First-principles data

crystal & space group & case & theory & remark & substitution energy [eV] \\
\hline
A15 AuTa3 & #223 & Re dopant on a Ta site (ReTa), site fraction 1/24 & r2SCAN+rVV10 & - & 0.11 \\
SrAuSbSe3 & P21/m & Na substituting for Sr, 1 in 4 & DFT (PBEsol) & - & 2.37 \\
InAl3P2As2 & Cm & Sb substituting for P (next to 3 Al and 1 In), 1 in 8 & DFT-LDA & doubtful: it includes the strain energy of another functional's geometry & 0.92 \\
NiWO4 & P2/c & Na substituting for W, 1 in 4 & r2SCAN meta-GGA & not the ground state & 8.98 \\
Hf3Ge3N8 & C2 & Ga substituting for Ge (site 1 of 2), 1 in 6 & DFT (PBEsol) & - & 0.54 \\
CoNbHfSi2 & #12 & Ge dopant on a Si site (GeSi) (next to 3 Co, 4 Hf, 1 Nb and 1 Si), site fraction 1/12 & DFT (PBEsol) & - & 0.74 \\
BaSrPt8B2 & P6/mmm & Ga substituting for B, 1 in 6 & HSE06 hybrid DFT & - & 0.55 \\
Nb2ZrSnS8 & #156 & Cu dopant on a Sn site (CuSn), site fraction 1/4 & HSE06+D3(BJ) & doubtful: it includes the strain energy of another functional's geometry & 2.92 \\
GaZnScO4 & #74 & Cd dopant on a Ga site (CdGa), site fraction 1/4 & DFT-LDA & doubtful: it includes the strain energy of another functional's geometry & 4.00 \\
PtLa8Ge5 & #82 & In dopant on a Ge site (InGe) (site 2 of 2), site fraction 1/10 & DFT (PBEsol) & - & 1.29 \\
ordered Sb2S0.5Te2.5 & #6 & Br dopant on a Te site (BrTe) (site 2 of 5), site fraction 1/20 & r2SCAN meta-GGA & doubtful: it includes the strain energy of another functional's geometry & -0.43 \\
ordered BaIn2.5Al1.5 & #21 & Ga dopant on an Al site (GaAl) (5-fold site), site fraction 1/9 & HSE06 hybrid DFT & - & -0.24 \\
Ti2Te3 & #148 & As dopant on a Te site (AsTe), site fraction 1/18 & DFT (PBEsol) & - & 0.23 \\
GeSiN2O & #7 & P dopant on a N site (PN) (site 1 of 4), site fraction 1/16 & PET-OMat-S (machine-learned potential) & - & 3.27 \\
D019 YMg3 & - & Mn dopant on a Mg site (MnMg), site fraction 1/18 & AM05 & doubtful: it includes the strain energy of another functional's geometry & 1.23 \\
WC-type niobium nitride & - & Lu dopant on a Nb site (LuNb), site fraction 1/18 & r2SCAN+SOC & doubtful: it includes the strain energy of another functional's geometry & 0.72 \\
ordered Cu3In0.5Ga0.5 & #187 & Li dopant on a Cu site (LiCu) (site 1 of 2), site fraction 1/36 & DFT (PBEsol) & - & -0.35 \\
3R-silver indium oxide & - & Mn dopant on an In site (MnIn), site fraction 1/7 & r2SCAN meta-GGA & - & -0.34 \\
WNbS4 & #8 & vanadium dopant on a Nb site (site 1 of 2), site fraction 1/6 & DFT-LDA & doubtful: it includes the strain energy of another functional's geometry & 0.61 \\
BaTiO3 (barium titanate) & #20 & P dopant on an O site (PO) (site 3 of 5), site fraction 1/18 & optPBE-vdW & doubtful: it includes the strain energy of another functional's geometry & 6.71 \\
AgNiTe2 & R-3m & Pb substituting for Ag, 1 in 7 & PET-OMat-S (machine-learned potential) & - & -0.16 \\
ZrIrGa5 & P4/mmm & Li substituting for Ga (12-fold site), 1 in 20 & SevenNet-l3i5 (machine-learned potential) & doubtful: it relaxed to a cell whose proportions differ from the given one's by over 8% & -0.51 \\
L21 AlFeCo2 & - & Ge dopant on an Al site (GeAl), site fraction 1/8 & SevenNet-l3i5 (machine-learned potential) & - & 0.75 \\
2H-copper aluminum oxide & #194 & Bi dopant on a Cu site (BiCu), site fraction 1/8 & r2SCAN meta-GGA & - & 1.51 \\
PdMnTe2 & #160 & Bi dopant on a Te site (BiTe) (next to 3 Mn and 1 Pd), site fraction 1/14 & r2SCAN meta-GGA & doubtful: it includes the strain energy of another functional's geometry & 1.11 \\
ZrSe3 (zirconium triselenide) & #11 & Sn dopant on a Se site (SnSe) (site 2 of 3), site fraction 1/24 & HSE06+D3(BJ) & doubtful: it includes the strain energy of another functional's geometry & 0.98 \\
pyrite-type palladium pernitride & - & Pt dopant on a Pd site (PtPd), site fraction 1/16 & PET-OMat-S (machine-learned potential) & - & 0.25 \\
Sc4Mg5Ca & #123 & Lu dopant on a Sc site (LuSc) (next to 8 Mg and 6 Sc), site fraction 1/16 & PET-OMat-S (machine-learned potential) & - & 0.01 \\
Ba2MgCu3Sb4 & C222 & Pt substituting for Cu (4-fold site), 1 in 9 & DFT (PBEsol) & - & -0.55 \\
ScIr6Si4 & P-6m2 & Bi substituting for Si (6-fold site), 1 in 12 & vdW-DF-C09 & doubtful: it includes the strain energy of another functional's geometry & 4.17 \\
ScY3O & #166 & Cl dopant on an O site (ClO), site fraction 1/7 & HSE06 hybrid DFT & - & 2.74 \\
Al7GaP7As & #8 & Sn dopant on an Al site (SnAl) (site 1 of 7), site fraction 1/14 & AM05 & doubtful: it includes the strain energy of another functional's geometry & 1.79 \\